DFT results

cubic BiTe (bismuth monotelluride) [F-43m, #216] | r²SCAN (remark: doubtful) | electronic DOS in a window of about ±0.2 eV centered on the Fermi energy: 0.837 states/eV per atom | Fermi velocity averaged over the Fermi surface: 6.236 10⁵ m/s